gas-phase dissociative electron attachment e⁻ + nBuOH → CH3CH2CH2CHOH + H⁻, parent molecule: 1-butanol
functional: B2GP-PLYP-D3(BJ)//ωB97X-D3(BJ)
remark: not checked against measurements
0 K thermochemical threshold energy: 3.41 eV

polar dissociation of an isolated InH2(AsH3) molecule to InH2⁻ and AsH3⁺ by electron impact
functional: CCSD(T)//ωB97X-D3(BJ)
remark: not checked against measurements
0 K thermochemical threshold energy: 8.53 eV